B2GP-PLYP-D3(BJ)//ωB97X-D3(BJ) run on gas-phase ion-pair formation e⁻ + AlMe3(OMe2) → AlMe3⁻ + Me2O⁺ + e⁻ (remark: not checked against measurements) finished: thermochemical threshold energy at 0 K = 10.78 eV
PBE0-D3(BJ)//ωB97X-D3(BJ) run on gas-phase dissociative electron attachment e⁻ + AlMe3 → AlMe2⁻ + CH3 (remark: not checked against measurements) finished: thermochemical threshold energy at 0 K = 2.61 eV
PBE0-D3(BJ)//ωB97X-D3(BJ) run on gas-phase ion-pair formation e⁻ + HfCp(OMe)3 → HfCp(OMe)2⁺ + OCH3⁻ + e⁻ (remark: not checked against measurements) finished: thermochemical threshold energy at 0 K = 8.92 eV
B2GP-PLYP-D3(BJ)//ωB97X-D3(BJ) run on gas-phase dissociative ionization e⁻ + InMe2(OCH2CF3) → InMe2 + OCH2CF3⁺ (rearranged) + 2 e⁻ (remark: not checked against measurements) finished: thermochemical threshold energy at 0 K = 11.55 eV
r2SCAN-D4//ωB97X-D3(BJ) run on gas-phase dissociative electron attachment e⁻ + TMCTS → C3H13O4Si4⁻ (SMILES C[SiH]1O[SiH]O[SiH](C)O[SiH](C)O1) + CH3, parent molecule: 2,4,6,8-tetramethylcyclotetrasiloxane (remark: not checked against measurements) finished: thermochemical threshold energy at 0 K = 2.32 eV
r2SCAN-D4//ωB97X-D3(BJ) run on F-atom loss on electron ionization of gaseous InF(OH) (products: In(OH)⁺ + F + 2 e⁻) (remark: not checked against measurements) finished: thermochemical threshold energy at 0 K = 12.01 eV
r2SCAN-D4//ωB97X-D3(BJ) run on gas-phase dissociative ionization e⁻ + HfMeF2 → HfMeF + F⁺ + 2 e⁻ (remark: not checked against measurements; the spin-orbit correction may lower a closed shell slightly too much) finished: thermochemical threshold energy at 0 K = 24.54 eV
ωB97M-V//ωB97X-D3(BJ) run on gas-phase dissociative ionization e⁻ + ZrMeF → ZrF⁺ + CH3 + 2 e⁻ (remark: not checked against measurements; a ground state's spin is unsure) finished: thermochemical threshold energy at 0 K = 9.66 eV
CCSD(T)//ωB97X-D3(BJ) run on gas-phase dissociative ionization e⁻ + HfCp(NH2) → HfCp⁺ + NH2 + 2 e⁻ (remark: not checked against measurements; a ground state's spin is unsure) finished: thermochemical threshold energy at 0 K = 10.54 eV
PBE0-D3(BJ)//ωB97X-D3(BJ) run on gas-phase dissociative ionization e⁻ + ZnCl(acac) → ZnCl⁺ + acac + 2 e⁻, acac: acetylacetonato (remark: not checked against measurements) finished: thermochemical threshold energy at 0 K = 13.00 eV
r2SCAN-D4//ωB97X-D3(BJ) run on gas-phase dissociative electron attachment e⁻ + PH(tBu) → PH + tBu⁻ (remark: not checked against measurements) finished: thermochemical threshold energy at 0 K = 2.58 eV
ωB97M-V//ωB97X-D3(BJ) run on gas-phase dissociative ionization e⁻ + Ti(OtBu)3 → Ti(OtBu)2⁺ + OtBu + 2 e⁻ (remark: not checked against measurements) finished: thermochemical threshold energy at 0 K = 10.80 eV
ωB97M-V//ωB97X-D3(BJ) run on the gas-phase ion-pair formation e⁻ + SnMe3(GeH3) → SnMe2(GeH3)⁺ + CH3⁻ + e⁻ (remark: not checked against measurements) finished: thermochemical threshold energy at 0 K = 9.27 eV
B2GP-PLYP-D3(BJ)//ωB97X-D3(BJ) run on dissociative electron capture by gaseous Hf(CF3)Cl3 to give Hf(CF3)Cl2 + Cl⁻ (remark: not checked against measurements) finished: thermochemical threshold energy at 0 K = 1.93 eV
ωB97M-V//ωB97X-D3(BJ) run on the gas-phase dissociative ionization e⁻ + Co(CO)2(NO)(N2) → Co(CO)2(NO) + N2⁺ + 2 e⁻ (remark: not checked against measurements; spin-contaminated) finished: thermochemical threshold energy at 0 K = 16.41 eV
ωB97M-V//ωB97X-D3(BJ) run on the gas-phase dissociative ionization e⁻ + ZnHEt → ZnH + C2H5⁺ + 2 e⁻ (remark: not checked against measurements) finished: thermochemical threshold energy at 0 K = 10.85 eV